Simulation summary

With DFT-LDA, we obtain for germanium in C2/m a lowest zone-centre optic mode frequency (negative when imaginary) of 50.00 cm^-1.

Calculations on Ta3SnSe6Te2 in P3m1 (at 4.5 GPa) with N12-SX yield a calculated band gap of 0.0 eV.